| Formula | Case | Theory | Remark | Harmonic vibrational wavenumber [cm^-1] |
|---|---|---|---|---|
| wurtzite GaN | complex formed by fluorine at an interstitial site and a germanium substitutional on gallium, charge 0, Cs symmetry, local vibrational mode: the 4th highest of 8 found about its light atoms, mostly of atoms other than the defect's F, in a phonon gap | r2SCAN meta-GGA | its lab check passed, but had no case like this; further local modes may be missing | 519 |